Ge-doped SrHfO3 perovskite (1 Ge replacing Hf per 8 f.u.) (equilibrium R-3 lattice, pseudocubic axes a, b, c from shortest to longest) was studied in PBEsol on r²SCAN+rVV10 geometries (remark: not checked against measurements; functionals give different space groups), where its average Born effective charge of Sr along the a axis equals 2.53 e, its mean Sr BEC along b equals 2.53 e, its avg. Sr Born effective charge (BEC, cc component) equals 2.53 e, its average Born effective charge of Hf along the a axis equals 5.68 e, its mean Hf BEC along b equals 5.68 e and its avg. Hf Born effective charge (BEC, cc component) equals 5.68 e.